Simulation summary

The Cl$_\text{Te}$ defect in ordered CdSe$_{0.5}$Te$_{0.5}$ (space group P3m1, No. 156) (1/9 substitution) was studied in DFT (LDA) (remark: doubtful: it includes the strain energy of another functional's geometry), where its ΔE$_{sub}$ equals -0.3 eV. Within SCAN+rVV10, the Hg$_\text{Cu}$ defect (site 2 of 3) in Ag$_3$Cu$_3$P$_2$S$_8$ (space group P1, No. 1) (1/6 substitution) (remark: doubtful: it includes the strain energy of another functional's geometry) is found to have a ΔE$_{sub}$ of 1.8 eV. The Mn$_\text{Ir}$ defect (4-fold site) in La$_2$AgIr$_3$Ge$_4$ (space group C222, No. 21) (1/9 substitution) was studied in DFT-PBEsol, where its ΔE$_{sub}$ equals 0.8 eV. Within DFT-r2SCAN, Co substituting for Pt (next to 6 Zn) in La2Pt5Zn5 (space group Pmmm) (1 in 10) is found to have a ΔE$_{sub}$ of 2.2 eV. The Hg$_\text{Ga}$ defect in Ir$_7$Ga (space group Fm$\bar{3}$m, No. 225) (1/4 substitution) was studied in DFT-r2SCAN, where its ΔE$_{sub}$ equals 2.6 eV. The Cu$_\text{Ge}$ defect in GeS$_2$ (germanium(IV) sulfide) (space group I$\bar{4}$2d, No. 122) (1/10 substitution) was studied in DFT-PBEsol, where its ΔE$_{sub}$ equals 2.8 eV. Within DFT-HSE06, the K$_\text{Ba}$ defect in ordered Ba$_{0.5}$Ca$_{0.5}$NiSi (space group P4mm, No. 99) (1/4 substitution) is found to have a ΔE$_{sub}$ of 1.3 eV. Within optPBE-vdW, the As$_\text{Ti}$ defect in L12 TiRh$_3$ (1/8 substitution) (remark: doubtful: it includes the strain energy of another functional's geometry) is found to have a ΔE$_{sub}$ of 2.1 eV. The Cr$_\text{Zr}$ defect in ZrNi$_2$Si$_2$ (space group I4/mmm, No. 139) (1/5 substitution) was studied in PET-OMat-S (machine-learned potential), where its ΔE$_{sub}$ equals 3.3 eV. Within TM, the Co$_\text{Ni}$ defect in O1-nickel dioxide (1/18 substitution) (remark: doubtful: it includes the strain energy of another functional's geometry) is found to have a ΔE$_{sub}$ of -0.5 eV. The Mn$_\text{Pt}$ defect in A15 Cr$_3$Pt (space group Pm$\bar{3}$n, No. 223) (1/8 substitution) was studied in DFT-r2SCAN, where its ΔE$_{sub}$ equals 0.4 eV. The In$_\text{Si}$ defect in Hf$_4$SiN$_2$ (space group Cmcm, No. 63) (1/4 substitution) was studied in MACE-MPA-0 (machine-learned potential), where its ΔE$_{sub}$ equals 2.1 eV. The Cr$_\text{Sn}$ defect in stannite copper cadmium tin selenide (1/4 substitution) was studied in r2SCAN+rVV10, where its ΔE$_{sub}$ equals 0.1 eV. Within DFT-HSE06, vanadium on the Mo site in TiMoAl$_4$ (space group I$\bar{4}$m2, No. 119) (1/4 substitution) is found to have a ΔE$_{sub}$ of -0.3 eV. Within SevenNet-l3i5 (machine-learned potential), Ge substituting for Ga (site 4 of 7) in Ga7AlSe5S3 (space group P3m1) (1 in 21) (remark: doubtful: it includes the strain energy of another functional's geometry) is found to have a ΔE$_{sub}$ of 0.8 eV. Within DFT-r2SCAN, the Cd$_\text{Mn}$ defect in Mn$_2$CoPtNi$_2$Al$_2$ (space group P$\bar{4}$m2, No. 115) (1/8 substitution) (remark: doubtful: it relaxed to a cell whose proportions differ from the given one's by over 8%) is found to have a ΔE$_{sub}$ of 1.7 eV. Within SevenNet-0 (machine-learned potential), the Mo$_\text{Cr}$ defect in Sc$_2$CrIr$_5$B$_2$ (space group P4/mbm, No. 127) (1/4 substitution) is found to have a ΔE$_{sub}$ of -0.2 eV. Within r2SCAN+D3(BJ)-ATM, the Ga$_\text{Hg}$ defect in AgCuHgSiSe$_4$ (space group I$\bar{4}$, No. 82) (1/4 substitution) is found to have a ΔE$_{sub}$ of 0.0 eV. Within SevenNet-0 (machine-learned potential), the Sn$_\text{Se}$ defect (site 2 of 3) in wurtzite-stannite Cu$_2$CdSiSe$_4$ (1/16 substitution) is found to have a ΔE$_{sub}$ of 1.5 eV. Bi substituting for Sn in NbSnS2Se2 (space group P-3m1) (1 in 4) was studied in rVV10, where its ΔE$_{sub}$ equals 1.1 eV. Within r2SCAN+SOC, Au substituting for Zn in Sc4ZrZn (space group P4/mmm) (1 in 4) is found to have a ΔE$_{sub}$ of -0.9 eV. The Zn$_\text{Cu}$ defect in Pt$_2$CuAl (space group Pmmm, No. 47) (1/8 substitution) was studied in DFT-r2SCAN (remark: doubtful), where its ΔE$_{sub}$ equals -0.6 eV. Within PET-OMat-S (machine-learned potential), the Pb$_\text{Cr}$ defect in CrGaSe$_3$ (space group Cc, No. 9) (1/6 substitution) (remark: doubtful: it includes the strain energy of another functional's geometry) is found to have a ΔE$_{sub}$ of 0.9 eV. Within r2SCAN+D3(BJ), Au substituting for Pd (next to 3 Ge and 9 Pd) in Pd25Ge9 (space group P-3) (1 in 25) is found to have a ΔE$_{sub}$ of 0.6 eV.